Calculated properties

LaRh2O6 [P-31m], +2.4% biaxial strain in the (10-10) plane, other dimensions held
functional: HSE06
largest local spin magnetic moment μ_spin: 0.783 μB

monoclinic Zn3V2O8 [C2/m, #12]
functional: PBEsol
E_f: -1.94 eV/atom

hexagonal PbTe [P63/mmc, #194], ε_[0001] = -2%, uniaxial
functional: PBEsol0
remark: doubtful
calculated lowest direct bandgap: 0.885 eV
median photon energy of the optical transitions: 3.264 eV
expt.: unstrained PbTe (rocksalt, Fm-3m): smallest direct gap = 0.32 eV (300 K, direct)

tetragonal TiW2Mn [P4/nmm, #129]
functional: SevenNet-l3i5 (machine-learned potential)
compression modulus: 216 GPa

rhombohedral Ca2TiBiO6 [R3, #146]
functional: r2SCAN
mean density of states in a window of roughly ±0.2 eV centred on E_F: 0.320 states/eV per atom

tetragonal HgFe [P4/mmm, #123], using the PtFe cell parameters
functional: LDA+SOC
net spin moment: 0.00 μB per atom

tetragonal V2Mn3Al [P4/mmm, #123]
functional: LAK
remark: doubtful: it includes the strain energy of another functional's geometry
E_f: -0.29 eV/atom

tetragonal Sc3Ru2Ga [P4/mmm, #123], under biaxial strain of +2% in the (001) plane
functional: PBEsol
volume: 17.0 Å^3/atom

ScAgSe2 [P-3m1]
functional: PBEsol
direction-averaged hole mass m_h (harmonic mean): 0.233 m_0

orthorhombic WTaRe2Te8 [Imm2, #44]
functional: SG4
remark: doubtful: the average over energy may be far from the value at the Fermi level itself, and can even change the other way
mean density of states in a window of roughly ±0.4 eV centred on E_F: 0.578 states/eV per atom

orthorhombic W2Si3Ge [Amm2, #38]
functional: r2SCAN
mean density of states in a window of roughly ±0.2 eV centred on E_F: 0.302 states/eV per atom

monoclinic LiNb13O33 [C2/m, #12], +0.75% [100]/[010] shear strain
functional: PET-OMat-S+D3(BJ) (machine-learned potential)
remark: doubtful: the cells may differ in a second way, such as a distortion that only some of them made, so their differences needn't come from the stated change
E_strain: 0.015 meV per atom

orthorhombic Ta4ReWMnFe [Pmm2, #25]
functional: PBEsol
mass per unit volume: 16.55 g/cc
average nearest-neighbor distance: 2.640 Å
cell parameter a: 3.126 Å
b-axis lattice constant: 13.27 Å
lattice parameter c: 8.740 Å
average of the 8 shortest interatomic distances from the Fe site: 2.677 Å

tetragonal Fe2AgAl3 [P4/mmm, #123]
functional: HSE06
mean density of states in a window of roughly ±0.2 eV centred on E_F: 0.277 states/eV per atom
degree of spin polarisation around E_F: -45.68 %
largest local spin magnetic moment μ_spin: 0.615 μB

orthorhombic Mg2Pb2ZnSe5 [Imm2, #44]
functional: PET-MAD-S 1.6 (machine-learned potential)
E_f: -0.87 eV/atom

tetragonal WP [I41md, #109]
functional: rev-vdW-DF2
mean density of states in a window of roughly ±0.2 eV centred on E_F: 0.541 states/eV per atom
mean Fermi speed: 4.729 10⁵ m/s